## Ta₄ZrNbW₂Co₄ [#38]
mBEEF results
density of states within about 0.4 eV of the Fermi level: 0.909 states/eV per atom

## K2Ti2F4BrCl3 [I4mm]
DFT-LDA results
density of states within about 0.4 eV of the Fermi level: 0.407 states/eV per atom
spin polarisation near the Fermi level: 92.09 %
largest spin moment on one atom: 0.930 μB

## Nb₅Pb [#10]
r2SCAN+rVV10+SOC results
density of states within about 0.4 eV of the Fermi level: 0.765 states/eV per atom

## HfV₂Rh₉ [#164], biaxially strained by -0.8% in the (0001) plane
r2SCAN-L results
density of states within about 0.4 eV of the Fermi level: 0.720 states/eV per atom

## Mg₂ZnBe₃As₃H₃ [#146]
HSE results
density of states within about 0.4 eV of the Fermi level: 0.065 states/eV per atom
highest zone-centre vibration of the computed cell: 1572 cm⁻¹

## Mg₃Y₆Al₂In [#71], +3% shear deformation between [010] and [001]
WC results
density of states within about 0.4 eV of the Fermi level: 0.651 states/eV per atom

## Ta5Ag [P2/m]
GGA-PBEsol results
density of states within about 0.4 eV of the Fermi level: 0.982 states/eV per atom
highest zone-centre vibration of the computed cell: 184.8 cm⁻¹

## HfNb₂C₂ [#12]
r²SCAN results
density of states within about 0.4 eV of the Fermi level: 0.313 states/eV per atom